Simulation summary

intermetallic AuAgPd2In2 (space group P-6m2), on the lattice of AuAgCu2In2 | PBEsol (remark: doubtful) | density of states within about 0.2 eV of the Fermi level 0.356 states/eV per atom